crystal	space group	system	measured	theory	result
InGaAlP3	Imm2	-	-	GFN1-xTB (tight binding)	Voigt–Reuss–Hill shear modulus 33.39 GPa; polycrystalline Young's modulus (Hill) 86.73 GPa; energy relative to the P3m1 (form 1) phase -29.46 meV atom⁻¹
rutile TiO2	P42/mnm	-	shear modulus 115 GPa (rutile), Young's modulus 290 GPa (rutile), C11 273 GPa (rutile, single crystal, 293 K), C12 176 GPa (rutile, single crystal, 293 K), C13 146.6 GPa (rutile, single crystal), C33 484 GPa (rutile, single crystal, 298 K, adiabatic)	GFN1-xTB (tight binding)	Voigt–Reuss–Hill shear modulus 87.76 GPa; polycrystalline Young's modulus (Hill) 219.2 GPa; elastic stiffness coefficient c11 199.6 GPa; elastic stiffness coefficient c12 104.0 GPa; elastic stiffness coefficient c13 102.2 GPa; elastic stiffness coefficient c33 320.7 GPa
Ba2BiSbO6	P4/mmm	-	-	CHGNet 0.3.0 (machine-learned potential)	Voigt–Reuss–Hill shear modulus 35.26 GPa; polycrystalline Young's modulus (Hill) 96.87 GPa; elastic stiffness coefficient c11 224.5 GPa; elastic stiffness coefficient c12 88.93 GPa; elastic stiffness coefficient c13 82.07 GPa; elastic stiffness coefficient c33 197.2 GPa
ordered Zn2Sn0.5Si0.5O4	I-4	on the lattice of Zn4GeSiO8	-	SevenNet-0 (machine-learned potential)	Voigt–Reuss–Hill shear modulus 22.20 GPa; polycrystalline Young's modulus (Hill) 62.04 GPa; elastic stiffness coefficient c11 109.0 GPa; elastic stiffness coefficient c12 92.59 GPa; elastic stiffness coefficient c13 95.01 GPa; elastic stiffness coefficient c33 134.7 GPa
NbSiP	P4/nmm	-	-	PET-OMat-S (machine-learned potential)	Voigt–Reuss–Hill shear modulus 108.6 GPa; polycrystalline Young's modulus (Hill) 269.3 GPa; elastic stiffness coefficient c11 304.5 GPa; elastic stiffness coefficient c12 114.4 GPa; elastic stiffness coefficient c13 86.03 GPa; elastic stiffness coefficient c33 374.3 GPa
Al3Sb2As	P3m1	-	-	DFT-PBE	Voigt–Reuss–Hill shear modulus 31.27 GPa; polycrystalline Young's modulus (Hill) 78.53 GPa; elastic stiffness coefficient c11 99.51 GPa; elastic stiffness coefficient c12 32.10 GPa; elastic stiffness coefficient c13 27.61 GPa
Hg2SSe	P3m1	-	-	PET-MAD-S 1.6 (machine-learned potential)	Voigt–Reuss–Hill shear modulus 13.64 GPa; polycrystalline Young's modulus (Hill) 37.46 GPa; elastic stiffness coefficient c11 68.34 GPa; elastic stiffness coefficient c12 43.23 GPa; elastic stiffness coefficient c13 34.88 GPa; elastic stiffness coefficient c33 81.90 GPa
ordered CuBr0.75Cl0.25	Pm-3m	-	-	DFT-PBE	Voigt–Reuss–Hill shear modulus 9.94 GPa; polycrystalline Young's modulus (Hill) 28.04 GPa; elastic stiffness coefficient c11 61.95 GPa; elastic stiffness coefficient c12 47.90 GPa; elastic stiffness coefficient c44 12.53 GPa; νH 0.411
B3NPAs	P3m1	-	-	PET-OMAD-S (machine-learned potential)	Voigt–Reuss–Hill shear modulus 113.0 GPa; polycrystalline Young's modulus (Hill) 279.6 GPa; elastic stiffness coefficient c11 290.4 GPa; elastic stiffness coefficient c12 129.5 GPa; elastic stiffness coefficient c13 75.25 GPa; elastic stiffness coefficient c33 466.7 GPa
Al3BP4	P-43m	-	-	DFT-PBE	Voigt–Reuss–Hill shear modulus 59.19 GPa; polycrystalline Young's modulus (Hill) 147.1 GPa; elastic stiffness coefficient c11 152.3 GPa; elastic stiffness coefficient c12 66.38 GPa; elastic stiffness coefficient c44 73.38 GPa
ZnV2Se4	Fd-3m	-	-	MACE-MPA-0 (machine-learned potential)	Voigt–Reuss–Hill shear modulus 20.76 GPa; polycrystalline Young's modulus (Hill) 56.42 GPa; elastic stiffness coefficient c11 88.67 GPa; elastic stiffness coefficient c12 55.76 GPa; elastic stiffness coefficient c44 24.25 GPa; νH 0.359
cubic perovskite BaNbO3	Pm-3m	-	-	PET-OMAD-S (machine-learned potential)	Voigt–Reuss–Hill shear modulus 91.22 GPa; polycrystalline Young's modulus (Hill) 233.7 GPa; elastic stiffness coefficient c11 337.0 GPa; elastic stiffness coefficient c12 98.50 GPa; elastic stiffness coefficient c44 76.16 GPa; νH 0.281